DFT results

rev-vdW-DF2 predicts that Ge3Sn2S3Se7 [#156] has a volume per atom of 23.2 Å3/atom. HSE06 predicts that Sc5AsO4 [#71] has a calculated band gap of 0.00 eV. r2SCAN gives Co2CuAl [P4/mmm] (on the lattice of Ru2CuAl) (remark: doubtful) a second-order elastic constant C11 of 205.2 GPa, a second-order elastic constant C12 of -7.44 GPa, a second-order elastic constant C13 of 74.16 GPa, a second-order elastic constant C33 of 99.43 GPa and a second-order elastic constant C44 of 91.98 GPa. r2SCAN+D3(BJ)-ATM predicts that C18H10Cl2 [#2] (at p = 2 GPa) has a hole effective mass (harmonic mean over directions) of 2.326 m₀. PBEsol predicts that Fe4Co4PtNi [#38] (at p = 10 GPa) has a volume per atom of 10.7 Å3/atom. r2SCAN gives MgFeCl6 [#148] (in the ferromagnetic phase) (remark: doubtful: it includes the strain energy of another functional's geometry) a formation energy of -1.13 eV per atom. MACE-MPA-0 (machine-learned potential) predicts that LiTiPt2 [#123] has a formation energy of -0.85 eV per atom. PBEsol gives Co2Ni3Pt5Cu6 [#1] (P1-ordered, unlike-pair fraction 47%) a volume per atom of 12.4 Å3/atom. HISS predicts that LaPtGe2Si [I4mm] has a calculated band gap of 0.00 eV. PBEsol gives Sc2CuC2 [#12] (-1% uniaxial deformation along [001]) a calculated band gap of 0.00 eV. r2SCAN predicts that NbHfB2 [Amm2] has a volume per atom of 12.1 Å3/atom. LAK predicts that NaHgPbSb [#216] has a formation energy of -0.16 eV per atom. HISS predicts that CoCuAuNi2 [#99] ((001) in-plane biaxial strain of -0.8%) has a mean density of states in a window of roughly ±0.2 eV centred on EF of 0.282 states/eV per atom, a spin polarization ratio near the Fermi energy of -28.74 % and a maximum local spin moment of 2.310 μ_B. HSE06 predicts that NiAs-type BeTe [P63/mmc] (at 20 GPa) has a mean density of states in a window of roughly ±0.2 eV centred on EF of 0.104 states/eV per atom. rev-vdW-DF2 predicts that TiZr3Se6Te2 [#156] (at p = 4.5 GPa) has a volume per atom of 22.9 Å3/atom. PBEsol predicts that Rh5Ge [C2/m] (-3% biaxial strain in the (001) plane) has a volume per atom of 13.2 Å3/atom. r2SCAN predicts that LaIrGe2 [#63] has an a of 4.409 Å, a lattice parameter b of 17.25 Å, a c-axis lattice parameter of 4.392 Å, a ρ of 9.470 g cm⁻³ and a mean nearest-neighbour distance of 2.646 Å. BEEF-vdW predicts that Tl3NbO4 [#121] has a calculated lowest direct band-gap energy E_dir of 2.450 eV. TASK gives MgBe3Se4 [#215] ((001) plane strained biaxially by +3%, remaining dimensions unchanged) a hole effective mass (harmonic mean over directions) of 0.569 m₀. r2SCAN predicts that USn3 [#123] has a mean density of states in a window of roughly ±0.4 eV centred on EF of 0.690 states/eV per atom and a maximum local spin moment of 2.493 μ_B. EAM (force field) gives FeAu5 [#65] (remark: not the ground state) a wavenumber of the lowest-lying optical phonon at the Brillouin zone centre (negative if imaginary) of 72.34 cm^-1. SevenNet-l3i5 (machine-learned potential) gives Ti2GeN [#194] (+2.25% shear deformation between [0001] and [1-100]) a strain-induced change in total energy of 1.325 meV/atom and a shearing stress of 1.458 GPa. PBEsol0 predicts that CaZnSeTe [R3m] has a calculated lowest direct band-gap energy E_dir of 1.690 eV. MACE-MPA-0 (machine-learned potential) gives Ag3AuO6 [#1] a formation energy of -0.12 eV per atom.